With DFT-r2SCAN, we obtain for TiTaHfRu3 [P3m1] (on the lattice of TiTaNbRu3) a ρ × λ parallel to the c axis of 12.78 10⁻¹⁶ Ω m².
With DFT-r2SCAN, we obtain for Mg5Li [P-62m] a ρ × λ parallel to the c axis of 12.87 10⁻¹⁶ Ω m².